Calculated properties

- Rb3K2CuAsP (R-3m), R-3m order with 0% unlike pairs: r²SCAN formation energy from the elements -0.41 eV atom⁻¹
- rhombohedral NiCoZr2Si2 (R-3m, No. 166): r²SCAN formation energy from the elements -0.31 eV atom⁻¹
- tetragonal IrY4Te3 (I4/mmm, No. 139): optB88-vdW (remark: doubtful: it includes the strain energy of another functional's geometry) formation energy from the elements -1.13 eV atom⁻¹
- CoAuAg4Sn6 (P-3m1): GGA-PBEsol formation energy from the elements -0.05 eV atom⁻¹
- hexagonal HgTlNO3Cl2 (P6_3/mmc, No. 194): LAK (remark: doubtful: it includes the strain energy of another functional's geometry) formation energy from the elements -0.72 eV atom⁻¹
- WTiTe4 (Cm): HSE (remark: doubtful: it includes the strain energy of another functional's geometry) formation energy from the elements -0.34 eV atom⁻¹
- monoclinic ordered Hf0.25Ti0.75Se2 (C2/m, No. 12): MACE-MPA-0 (machine-learned potential) formation energy from the elements -1.02 eV atom⁻¹
- cubic CoPb2PO6 (Fm-3m, No. 225): r²SCAN formation energy from the elements -1.38 eV atom⁻¹
- BiAsTe3 (R3m): r2SCAN+D4 formation energy from the elements -0.11 eV atom⁻¹
- tetragonal ordered Ge0.8Sn0.2O (I4, No. 79): DFT-LDA (remark: doubtful: it includes the strain energy of another functional's geometry) formation energy from the elements -1.10 eV atom⁻¹
- trigonal Re2WS2Se2Te2 (P3m1, No. 156): mBEEF (remark: doubtful: it includes the strain energy of another functional's geometry) formation energy from the elements -0.13 eV atom⁻¹
- cubic RuBiO3 (Pm-3m, No. 221): GGA-PBEsol formation energy from the elements -0.77 eV atom⁻¹
- orthorhombic WTaC2 (Imm2, No. 44): HSE formation energy from the elements -0.20 eV atom⁻¹
- hexagonal BaAs (P-6m2, No. 187): r²SCAN formation energy from the elements -1.26 eV atom⁻¹
- hexagonal disodium oxide (Na2O) (P6_3/mmc, No. 194): r2SCAN+rVV10 (remark: doubtful: it includes the strain energy of another functional's geometry) formation energy from the elements -1.23 eV atom⁻¹ [expt.: Na2O (Fm-3m): formation enthalpy = -414.22 kJ/mol (298.15 K)]
- BaLi2GeSSe3 (P1): DFT-LDA (remark: doubtful: it includes the strain energy of another functional's geometry) formation energy from the elements -1.28 eV atom⁻¹
- VHf3S4Te4 (P3m1): rVV10 formation energy from the elements -1.08 eV atom⁻¹
- Ti2MnPt2CuMg2 (P-4m2): GGA-PBEsol formation energy from the elements -0.48 eV atom⁻¹
- orthorhombic Cd6Se4TeS (C222, No. 21): GGA-PBEsol formation energy from the elements -0.53 eV atom⁻¹
- Ni12AlSb3 (P4/mmm): SevenNet-0 (machine-learned potential) formation energy from the elements -0.23 eV atom⁻¹
- hexagonal Pd2Ge (P6_3/mmc, No. 194): RPA@r2SCAN formation energy from the elements -0.41 eV atom⁻¹
- ZnFeO2 (Pmmm): HSE (remark: doubtful: it includes the strain energy of another functional's geometry) formation energy from the elements -1.43 eV atom⁻¹
- orthorhombic SnAu3Sr4 (Pmm2, No. 25): GGA-PBEsol formation energy from the elements -0.68 eV atom⁻¹
- rhombohedral Li7SbO6 (R3, No. 146): GGA-PBEsol formation energy from the elements -1.88 eV atom⁻¹
- monoclinic NiMn2PdPt2Ru2 (C2/m, No. 12): DFT-LDA (remark: doubtful: it includes the strain energy of another functional's geometry) formation energy from the elements 0.09 eV atom⁻¹
- SrZn5P4 (P-3m1): r²SCAN formation energy from the elements -0.46 eV atom⁻¹
- monoclinic ordered Sn1.5Si1.5N4 (Pm, No. 6): r²SCAN (remark: doubtful: two programs disagree under PBEsol) formation energy from the elements -0.45 eV atom⁻¹
- tetragonal Al2NiIr2MnHf2 (P-4m2, No. 115): DFT-LDA (remark: doubtful: it includes the strain energy of another functional's geometry) formation energy from the elements -0.78 eV atom⁻¹
- monoclinic Pt2TiSe6 (C2/m, No. 12): rev-vdW-DF2 formation energy from the elements -0.57 eV atom⁻¹
- tetragonal In2Cu9Ge (I4/mmm, No. 139), I4/mmm configuration, 67% heteroatomic pairs: HSE (remark: doubtful: it includes the strain energy of another functional's geometry) formation energy from the elements -0.01 eV atom⁻¹
- Cu2ZnGeSe4 (Pmn21): GGA-PBEsol formation energy from the elements -0.33 eV atom⁻¹
- Sc4IrCoFe2 (R-3m): MACE-MPA-0 (machine-learned potential) formation energy from the elements -0.37 eV atom⁻¹